Computed values

Crystal	System	Theory	Remark	Transition level above valence band of amorphous ZrO2 (0/-2) [eV]
interstitial O near the interface of amorphous ZrO2 on amorphous Al2O3	2.7 Å into the amorphous ZrO2 from interface 1, bonded to 1 Al + 1 O at charge +2, bonded to 3 Al at charge -2	HISS	one site in one model; includes a wider rearrangement of the stack; the defect moves or rebonds away from this site; not converged with the cell's size; its depth differs with its charge; the same calculation in HSE06 missed its lab check	2.33